Q: What does r2SCAN+rVV10 give for Ru4 on F-terminated α-Al2O3(0001) (bridging F density 15.3 nm⁻²) (unreacted with the surface) (remark: this method missed its lab check; its magnetic state differs between methods)?
A: The energy of the heaped or upright form less the flat-lying form is -0.15 eV.

Q: What does GGA-PBEsol give for a cluster of 2 zinc atoms on the ruthenium (0001) surface with a quarter monolayer of oxygen ordered (2×2) in hcp hollow sites (unreacted with the surface) (remark: the same calculation in r2SCAN+rVV10 missed its lab check)?
A: The energy of the heaped or upright form less the flat-lying form is 1.02 eV.

Q: What does RPBE give for a 5-atom tantalum nucleus on the clean ZrN(100) surface (unreacted with the surface) (remark: the same calculation in r2SCAN+rVV10 missed its lab check; the program warned about an electronic state)?
A: The energy of the heaped or upright form less the flat-lying form is -0.50 eV.

Q: What does HSE06+D3(BJ)//r2SCAN+rVV10 give for Fe_6 on ML 1T-PtSe2 (unreacted with the surface) (remark: the same calculation in r2SCAN+rVV10 missed its lab check; a larger cell may hold a lower, longer shape; rests on an intact structure that is metastable against reacting with the surface; the flat form may be barely stable, or a saddle; the flat form isn't level)?
A: The energy of the heaped or upright form less the flat-lying form is 0.62 eV.

Q: What does GGA-PBEsol give for Mg_6 cluster adsorbed on Rh(111) (unreacted with the surface) (remark: the same calculation in r2SCAN+rVV10 missed its lab check; a larger cell may hold a lower, longer shape)?
A: The energy of the heaped or upright form less the flat-lying form is 1.30 eV.

Q: What does HSE06+D3(BJ)//r2SCAN+rVV10 give for a 4-atom Re cluster on monolayer WS2 (unreacted with the surface) (remark: the same calculation in r2SCAN+rVV10 missed its lab check; rests on an intact structure that is metastable against reacting with the surface)?
A: The energy of the heaped or upright form less the flat-lying form is -1.00 eV.

Q: What does r2SCAN+rVV10 give for a 4-atom Fe cluster on bare AlN(10-10) (unreacted with the surface) (remark: this method missed its lab check; the flat form isn't level)?
A: The energy of the heaped or upright form less the flat-lying form is 0.58 eV.

Q: What does GGA-PBEsol give for a Fe cluster of 6 atoms on the Si(111) surface, each top Si site bearing a single CH3 (unreacted with the surface) (remark: the same calculation in r2SCAN+rVV10 missed its lab check; may include a change of the surface itself; an atom lies within the surface; the lowest form lies wholly beneath the top layer; rests on an intact structure that is metastable against reacting with the surface; the flat form may be barely stable, or a saddle; its magnetic state differs between methods; the flat form isn't level)?
A: The energy of the heaped or upright form less the flat-lying form is -0.61 eV.

Task: estimate the r2SCAN+rVV10 result for a 6-atom Zn cluster on bare MgO(100) (unreacted with the surface) (remark: this method missed its lab check; a larger cell may hold a lower, longer shape; the flat form isn't level).
Answer: energy of the heaped or upright form less the flat-lying form 0.03 eV

Q: What does rev-vdW-DF2 give for Pd_5 on ML 1T-HfS2 (unreacted with the surface) (remark: the same calculation in r2SCAN+rVV10 missed its lab check)?
A: The energy of the heaped or upright form less the flat-lying form is 1.13 eV.

Q: What does RPBE give for a 4-atom Sb cluster on bare NiAl(110) (unreacted with the surface) (remark: the same calculation in r2SCAN+rVV10 missed its lab check)?
A: The energy of the heaped or upright form less the flat-lying form is 2.39 eV.

Q: What does GGA-PBEsol give for Sb_3 cluster adsorbed on Ir(111) (unreacted with the surface) (remark: the same calculation in r2SCAN+rVV10 missed its lab check)?
A: The energy of the heaped or upright form less the flat-lying form is 3.23 eV.

Task: estimate the r2SCAN+rVV10 result for a 6-atom Zn cluster on TiN(111) capped by 1 ML F occupying the N sites of the following layer (unreacted with the surface) (remark: this method missed its lab check; a larger cell may hold a lower, longer shape; an idealized termination).
Answer: energy of the heaped or upright form less the flat-lying form -0.20 eV

Q: What does rev-vdW-DF2 give for a 4-atom Fe cluster on α-cristobalite SiO2(101) at 4.9 F nm⁻² (unreacted with the surface) (remark: the same calculation in r2SCAN+rVV10 missed its lab check; rests on an intact structure that is metastable against reacting with the surface)?
A: The energy of the heaped or upright form less the flat-lying form is -1.19 eV.

Task: estimate the RPBE result for Bi_3 on bare CoSi2(111) terminated by a Si-Co-Si trilayer (unreacted with the surface) (remark: the same calculation in r2SCAN+rVV10 missed its lab check; a larger cell may hold a lower, longer shape).
Answer: energy of the heaped or upright form less the flat-lying form 1.88 eV

Q: What does r2SCAN+rVV10 give for In_6 adsorbed on the (2×1) O/Mo(110) surface with 0.50 ML O in triply coordinated sites (unreacted with the surface) (remark: this method missed its lab check; a larger cell may hold a lower, longer shape)?
A: The energy of the heaped or upright form less the flat-lying form is 0.61 eV.